DFT results

DFT-PBEsol gives hexagonal SrNiO$_3$ a m$_e$* of 1.22 m_0.
rVV10 gives CdI$_2$ (R$\bar{3}$m) (remark: doubtful) a m$_e$* of 0.19 m_0.
SCAN+rVV10 gives Mg2NH (Fd-3m) a m$_e$* of 0.41 m_0.
TM gives RbMgRhCl$_6$ (P312) (remark: doubtful) a m$_e$* of 5.80 m_0.
DFT (LDA) gives an atomically thin sheet of InGa$_5$Se$_5$S (Cm) (N = 2 layers) a m$_e$* of 0.14 m_0.
DFT-r2SCAN predicts that Ba$_2$SiS$_4$ (Ama2) has a m$_e$* of 0.89 m_0.
HSE06+D3(BJ) predicts that an atomically thin sheet of La$_2$GeI$_2$ (P$\bar{3}$m1) (N = 2 layers) has a m$_e$* of 0.27 m_0.
r2SCAN+D3(BJ) predicts that an atomically thin sheet of AgAuCl$_4$ (C2/c) (N = 2 layers) has a m$_e$* of 1.75 m_0.